Computed values

Crystal & Space group & System & lab value & Theory & Remark & Result \\
\hline
tetragonal TlInSe2 & #140 & - & band gap 1.1 eV & HSE & - & theoretical band gap 1.21 eV \\
La4TiV4O15(10-1) slab & #15 & - & - & r²SCAN & - & surface energy γ 1.04 J m⁻² \\
CdAsP & #24 & - & - & r²SCAN+rVV10 & - & volume per atom 23.4 A^3/atom \\
Na9Tl3Bi4 & #221 & - & - & r²SCAN+rVV10 & - & G 19 GPa; elastic modulus (E) 46 GPa \\
PuWO6 & #148 & - & - & r²SCAN+U & - & G 44 GPa; elastic modulus (E) 92 GPa \\
Gd2Ge2O7 & #227 & - & - & r²SCAN & - & net magnetization 0.00 μB per atom \\
Au5CdSi & #123 & - & - & r²SCAN & - & density 14.92 g/cc; E_coh 3.35 eV atom⁻¹; total DOS at the Fermi energy 0.296 per eV per atom \\
Zn5(CN2)4(OH)F & #44 & - & - & r²SCAN+rVV10 & - & net magnetization 0.00 μB per atom \\
orthorhombic Bi4Ti3O12 & #41 & - & - & r²SCANh & - & high-frequency dielectric constant ε∞ 5.84; lowest zone-centre optical mode frequency -47 cm^-1; maximum zone-center phonon frequency with LO-TO splitting 866 cm^-1 \\
Sc3Ni2AuSnSb2(10-14) slab & #156 & no spin & - & r²SCAN & may be polar & surface energy γ 1.43 J m⁻² \\
ordered Sc0.25Ga0.75N & #8 & - & - & TASK & - & theoretical smallest vertical gap minus fundamental gap at the TASK level 0.09 eV \\
Ti3Be2C4 & R-3m & - & - & phonons alone in r²SCAN, at 300 K & - & electronic mean free path ℓ at T = 300 K calculated with r²SCAN 20.1 nm \\
famatinite Ga0.75Al0.25As & - & - & Ga0.75Al0.25As (alloy, F-43m): band gap 1.81 eV (film, 300 K, direct, reflectivity) & r²SCAN+rVV10 & - & theoretical Eg (direct) 1.39 eV \\
TiNb4BeZn2 & #140 & - & - & GGA-PBEsol & - & G 60 GPa; elastic modulus (E) 161 GPa \\
NbVO3F & #9 & - & - & Meep, on r²SCAN+U with the gap of HSE06 & - & ER of the wire-grid polarizer (WGP) at 193 nm 33.2 dB; transmission of the wire grid at 193 nm 29 % \\
Zr3TiNb2N & Fd-3m & - & - & r²SCAN & - & bulk modulus K 139 GPa \\
Mg2W3O8 & P63mc & - & - & r²SCAN & without LO-TO splitting & highest phonon wavenumber at q = 0 (without LO–TO splitting) 843 cm^-1 \\
PbPoO3 & #9 & - & - & r²SCAN+rVV10 & - & G 14 GPa; elastic modulus (E) 38 GPa \\
nickelphosphide (Ni3P) & - & - & - & Meep, on r²SCAN & - & ER of the wire-grid polarizer (WGP) at 193 nm 27.5 dB; transmission of the wire grid at 193 nm 28 % \\
Be2PoTe & #115 & temperature: 300 & - & HSE & - & c-axis lattice thermal conductivity at 300 K from the Boltzmann transport equation with HSE06 37.53 W/m-K \\
CuGaTeSe(22-3) slab & #9 & - & - & r²SCAN+rVV10 & - & surface energy γ 0.58 J m⁻² \\
CsGaP & P42/mcm & - & - & HSEsol & - & net magnetization 0.00 μB per atom \\
Tc3N & P63/mmc & - & - & r²SCAN & - & G 179 GPa; elastic modulus (E) 459 GPa \\
Ti7Pd9Sb9 & #118 & - & - & r²SCAN & - & net magnetization 0.00 μB per atom \\